According to PBEsol, the (001) surface of YZn2Ge2 in Cmcm (4.0 Å film) has an avg. NN distance r<sub>NN</sub> of 2.515 Å, a film thickness (nucleus to nucleus) of 3.458 Å and a min. internuclear distance of 2.410 Å.
According to r²SCAN, Mg2VNi9 in P4/mmm (remark: doubtful: the average over energy may be far from the value at the Fermi level itself, and can even change the other way) has a density of states within about 0.4 eV of the Fermi energy of 0.668 states/eV per atom and a spin polarization P close to the Fermi level of -49.44 %.